First-principles data

crystal; case; functional; remark; result
InGaZnO4 in the amorphous phase; "H atom (neighbours Zn at 1.75 Å (which has 3 O), In at 1.87 Å (4 O); nearest O at 2.76 and 2.76 Å; H at 2.13 Å) at an O vacancy holding two H (charge +1; as two H on metals; the missing O was bonded to 2 In, 1 Ga and 1 Zn; nearest metals In at 2.1 Å, Zn at 2.2 Å, Ga at 2.3 Å, In at 2.7 Å and Zn at 3.1 Å)"; HSE06 on r²SCAN geometries; "a learned potential made the glass; the structure isn't a minimum in HSE06; this form is never the stable one in HSE06"; net s spin on the atom (in its PAW sphere) 0.014 electrons
amorphous 2:1:2 indium-gallium-zinc oxide; "O atom (neighbours Ga at 1.79 Å (which has 4 O), In at 2.10 Å (5 O), In at 2.10 Å (5 O); 2.12 Å from the defect) at an O vacancy (charge +1; the missing O was bonded to 2 In, 1 Ga and 1 Zn; nearest metals Zn at 1.9 Å, In at 2.2 Å, Ga at 2.4 Å, In at 2.6 Å and Zn at 3.1 Å)"; LAK on r²SCAN geometries; "a learned potential made the glass; it may ionize in a larger cell; this form is never the stable one in HSE06"; "net s spin on the atom (in its PAW sphere) 0.005 electrons; net p spin on the atom (in its PAW sphere) 0.035 electrons"
amorphous In-Ga-Zn oxide (In:Ga:Zn = 2:1:3); "In atom (neighbours O at 2.04, 2.06, 2.07 and 2.08 Å; nearest metal In at 3.31 Å; 2.78 Å from the defect) at an O vacancy (charge +1; the missing O was bonded to 2 In, 1 Ga and 1 Zn; nearest metals In at 1.9 Å, Zn at 2.2 Å, Ga at 2.3 Å, In at 2.8 Å and Zn at 3.7 Å)"; r²SCAN; "a learned potential made the glass; this form is never the stable one in HSE06"; "net s spin on the atom (in its PAW sphere) 0.002 electrons; net p spin on the atom (in its PAW sphere) 0.000 electrons; net d spin on the atom (in its PAW sphere) 0.002 electrons"
amorphous In-Zn oxide (In:Zn = 1:2); "O atom (neighbours Zn at 1.95 Å (which has 4 O), Zn at 1.99 Å (4 O), Zn at 2.06 Å (4 O), In at 2.22 Å (4 O); 2.88 Å from the defect) at an O vacancy holding one H (charge 0; as H on metal; the missing O was bonded to 1 In and 3 Zn; nearest metals In at 1.9 Å, Zn at 1.9 Å, In at 2.4 Å, In at 2.6 Å and Zn at 3.2 Å)"; LAK on r²SCAN geometries; "a learned potential made the glass; it may ionize in a larger cell; this form is never the stable one in HSE06"; "net s spin on the atom (in its PAW sphere) 0.005 electrons; net p spin on the atom (in its PAW sphere) 0.051 electrons"
amorphous indium-gallium oxide (1:2 In:Ga); "In atom (neighbours O at 2.14, 2.16, 2.20, 2.35 and 2.54 Å; nearest metal In at 3.05 Å; 2.26 Å from the defect) with the most spin in its sphere at an O vacancy (charge +1; the missing O was bonded to 4 In; nearest metals In at 2.2 Å, In at 2.3 Å, In at 2.3 Å, Ga at 3.3 Å and Ga at 3.6 Å)"; r²SCAN; "a learned potential made the glass; it may ionize in a larger cell; this form is never the stable one in HSE06"; "net s spin on the atom (in its PAW sphere) 0.079 electrons; net p spin on the atom (in its PAW sphere) 0.031 electrons; net d spin on the atom (in its PAW sphere) 0.010 electrons"
amorphous 1:1:2 indium-gallium-zinc oxide; "In atom (neighbours O at 2.10, 2.14, 2.20, 2.26, 2.27 and 2.31 Å; nearest metal Zn at 3.28 Å; 4.74 Å from the defect) at an O vacancy (charge +1; the missing O was bonded to 1 In, 1 Ga and 2 Zn; nearest metals Ga at 1.7 Å, Zn at 2.2 Å, In at 2.4 Å, Zn at 2.9 Å and Ga at 3.2 Å)"; LAK on r²SCAN geometries; "a learned potential made the glass; this form is never the stable one in HSE06"; "net s spin on the atom (in its PAW sphere) 0.002 electrons; net p spin on the atom (in its PAW sphere) 0.002 electrons; net d spin on the atom (in its PAW sphere) 0.001 electrons"
amorphous gallium-zinc oxide (1:5 Ga:Zn); "O atom (neighbours Zn at 1.97 Å (which has 4 O), Zn at 1.98 Å (4 O), Zn at 2.02 Å (4 O), Zn at 2.05 Å (4 O); 2.67 Å from the defect) at interstitial H (charge 0; as H on metal; nearest metals Zn at 1.7 Å, Zn at 1.8 Å, Zn at 3.0 Å, Zn at 3.2 Å and Zn at 3.3 Å)"; HSE06 on r²SCAN geometries; "a learned potential made the glass; this form is never the stable one in HSE06"; "net s spin on the atom (in its PAW sphere) 0.002 electrons; net p spin on the atom (in its PAW sphere) 0.066 electrons"
amorphous In-Ga oxide (In:Ga = 1:1); "O atom (neighbours Ga at 1.86 Å (which has 4 O), Ga at 1.93 Å (4 O), In at 2.15 Å (5 O); 2.95 Å from the defect) at an O vacancy holding one H (charge 0; as H on metal; the missing O was bonded to 1 In and 2 Ga; nearest metals In at 1.6 Å, Ga at 2.0 Å, Ga at 2.7 Å, Ga at 3.5 Å and In at 3.7 Å)"; r²SCAN; "a learned potential made the glass; this form is never the stable one in HSE06"; "net s spin on the atom (in its PAW sphere) 0.005 electrons; net p spin on the atom (in its PAW sphere) 0.056 electrons"
amorphous indium-zinc oxide (1:3 In:Zn); "In atom (neighbours O at 2.10, 2.16, 2.20, 2.21, 2.35 and 2.52 Å; nearest metal Zn at 3.12 Å; 4.36 Å from the defect) at an O vacancy (charge +1; the missing O was bonded to 1 In and 3 Zn; nearest metals Zn at 1.9 Å, Zn at 2.0 Å, Zn at 2.4 Å, In at 2.6 Å and Zn at 3.1 Å)"; HSE06 on r²SCAN geometries; "a learned potential made the glass; it may ionize in a larger cell; this form is never the stable one in HSE06"; "net s spin on the atom (in its PAW sphere) 0.004 electrons; net p spin on the atom (in its PAW sphere) 0.000 electrons; net d spin on the atom (in its PAW sphere) 0.000 electrons"
amorphous 10:1:1 indium-gallium-zinc oxide; "H atom (neighbours In at 1.87 Å (which has 4 O), In at 1.95 Å (4 O); nearest O at 2.76 and 2.82 Å) at an O vacancy holding one H (charge 0; as H on metal; the missing O was bonded to 4 In; nearest metals In at 1.9 Å, In at 2.3 Å, Zn at 2.6 Å, In at 2.8 Å and In at 2.9 Å)"; LAK on r²SCAN geometries; "a learned potential made the glass; it may ionize in a larger cell; this form is never the stable one in HSE06"; net s spin on the atom (in its PAW sphere) 0.007 electrons
amorphous indium-gallium oxide (1:5 In:Ga); "O atom (neighbours Ga at 1.86 Å (which has 4 O), In at 2.12 Å (5 O), In at 2.28 Å (6 O), In at 2.56 Å (6 O); 2.75 Å from the defect) at an O vacancy (charge +1; the missing O was bonded to 2 In and 2 Ga; nearest metals Ga at 2.1 Å, In at 2.2 Å, In at 2.2 Å, Ga at 2.6 Å and Ga at 3.1 Å)"; HSE06 on r²SCAN geometries; "a learned potential made the glass; this form is never the stable one in HSE06"; "net s spin on the atom (in its PAW sphere) 0.009 electrons; net p spin on the atom (in its PAW sphere) 0.039 electrons"
amorphous 1:1:4 indium-gallium-zinc oxide; "H atom (neighbours Zn at 1.80 Å (which has 3 O), Zn at 1.87 Å (4 O); nearest O at 2.13 and 2.31 Å) with the most spin in its sphere at an O vacancy holding two H (charge +1; as two H on metals; the missing O was bonded to 2 In and 2 Zn; nearest metals Zn at 2.0 Å, In at 2.0 Å, Zn at 2.2 Å, In at 2.9 Å and Ga at 3.0 Å)"; HSE06 on r²SCAN geometries; "a learned potential made the glass; the structure isn't a minimum in HSE06; this form is never the stable one in HSE06"; net s spin on the atom (in its PAW sphere) 0.217 electrons